According to r²SCAN, Ca6ZrO8 (Fm-3m) has an a-axis lattice thermal conductivity at 300 K (r2SCAN, phonon BTE) of 7.47 W/m-K, a BTE-calculated b-direction phonon thermal conductivity κ_ph at 300 K in r2SCAN of 7.47 W/m-K, a κ_L,c(300 K) from DFT (r2SCAN) + phonon BTE of 7.47 W/m-K, a phonon mean-free-path at a normalised accumulated thermal conductivity of 0.5 at 300 K (Peierls–Boltzmann equation, r²SCAN) of 62.6 nm, a lattice contribution to the thermal conductivity at 300 K (directional average, single isotope per element, r2SCAN + BTE) of 7.55 W/m-K and a four-phonon scattering rate of heat-carrying phonons normalized to their total rate at 300 K (Boltzmann equation, r2SCAN functional) of 4.5 %.
At the r2SCAN+rVV10 level, ordered ZnSe₀.₇₅S₀.₂₅ (R3m) shows an a-axis lattice thermal conductivity at 300 K (r2SCAN, phonon BTE) of 16.67 W/m-K, a BTE-calculated b-direction phonon thermal conductivity κ_ph at 300 K in r2SCAN of 16.67 W/m-K, a κ_L,c(300 K) from DFT (r2SCAN) + phonon BTE of 14.90 W/m-K, a phonon mean-free-path at a normalised accumulated thermal conductivity of 0.5 at 300 K (Peierls–Boltzmann equation, r²SCAN) of 237.8 nm, a lattice contribution to the thermal conductivity at 300 K (directional average, single isotope per element, r2SCAN + BTE) of 16.75 W/m-K and a four-phonon scattering rate of heat-carrying phonons normalized to their total rate at 300 K (Boltzmann equation, r2SCAN functional) of 17.0 %.